Calculated properties

formula  space group  method  result
δ-caesium lead iodide  -  r2SCAN+rVV10  ⟨q_Bader⟩(Cs) 0.82 e; ⟨q_Bader⟩(Pb) 1.01 e; ⟨q_Bader⟩(I) -0.61 e
Cs3AmF8  I4/mmm  r2SCAN  ⟨q_Bader⟩(Cs) 0.94 e; ⟨q_Bader⟩(Am) 2.86 e; ⟨q_Bader⟩(F) -0.71 e
monoclinic potassium sodium actinium bromide (K₂NaAcBr₆)  P2₁/c  r2SCAN+rVV10  ⟨q_Bader⟩(K) 0.86 e; ⟨q_Bader⟩(Na) 0.88 e; ⟨q_Bader⟩(Ac) 2.16 e; ⟨q_Bader⟩(Br) -0.79 e
tetragonal intermetallic SrCaLa₂Ni  P4/mmm  r2SCAN  ⟨q_Bader⟩(Sr) 0.77 e; ⟨q_Bader⟩(Ca) 1.17 e; ⟨q_Bader⟩(La) 0.10 e; ⟨q_Bader⟩(Ni) -2.13 e
Ca2NiCu4Ga3  P-4m2  r2SCAN  ⟨q_Bader⟩(Ca) 1.40 e; ⟨q_Bader⟩(Ni) -0.33 e; ⟨q_Bader⟩(Cu) -0.47 e; ⟨q_Bader⟩(Ga) -0.20 e
orthorhombic intermetallic La₅Co₆  Cmmm  r2SCAN  ⟨q_Bader⟩(La) 1.16 e; ⟨q_Bader⟩(Co) -0.97 e
triclinic C₁₆H₈Cl₂N₆NiO₄  P1̄  r2SCAN+rVV10  ⟨q_Bader⟩(Ni) 1.19 e; ⟨q_Bader⟩(C) 0.54 e; ⟨q_Bader⟩(O) -1.18 e; ⟨q_Bader⟩(N) -0.98 e; ⟨q_Bader⟩(H) 0.25 e; ⟨q_Bader⟩(Cl) -0.66 e
monoclinic Eu₂GeSe₄  P2₁  r2SCAN+rVV10  ⟨q_Bader⟩(Eu) 1.49 e; ⟨q_Bader⟩(Ge) 0.97 e; ⟨q_Bader⟩(Se) -0.99 e
Ni9Ge2Si  P4/mmm  r2SCAN  ⟨q_Bader⟩(Ni) -0.10 e; ⟨q_Bader⟩(Ge) 0.23 e; ⟨q_Bader⟩(Si) 0.46 e
trigonal intermetallic Ba₁₄Ir₃Au₆  P3m1  r2SCAN  ⟨q_Bader⟩(Ba) 1.06 e; ⟨q_Bader⟩(Ir) -1.91 e; ⟨q_Bader⟩(Au) -1.52 e
orthorhombic Ba₃BAsS₇  Pnma  r2SCAN+rVV10  ⟨q_Bader⟩(Ba) 1.52 e; ⟨q_Bader⟩(B) 1.74 e; ⟨q_Bader⟩(As) 1.18 e; ⟨q_Bader⟩(S) -1.07 e
rhombohedral intermetallic Ca₃Pt₈Cu  R3m  r2SCAN  ⟨q_Bader⟩(Ca) 1.43 e; ⟨q_Bader⟩(Pt) -0.58 e; ⟨q_Bader⟩(Cu) 0.30 e